[MACE-MPA-0 (machine-learned potential)] BaSr3Mg2Sb2As2 (Cm): shear modulus (Hill average) = 18.61 GPa, Young's modulus (Hill average) = 47.05 GPa, highest zone-centre vibration of the computed cell = 226.2 cm⁻¹, energy of mixing from BaSr3Mg2Sb4 and BaSr3Mg2As4 in the Cm structure = -4.450 meV/atom, Poisson's ratio (Hill average) = 0.264, longitudinal speed of sound in a polycrystal = 3.688 km/s
[SevenNet-0 (machine-learned potential)] RbHI2 (I4/mcm): shear modulus (Hill average) = 3.94 GPa, Young's modulus (Hill average) = 9.81 GPa, elastic constant C11 = 13.53 GPa, elastic constant C12 = 6.17 GPa, elastic constant C13 = 1.81 GPa, elastic constant C33 = 11.81 GPa